First-principles data

crystal & space group & functional & remark & energy of mixing from BaSiN2 and BaGeN2 in the I-42d structure [meV/atom] \\
\hline
Ba2SiGeN4 & I-4 & r2SCAN50 & doubtful: it includes the strain energy of another functional's geometry & 9.899 \\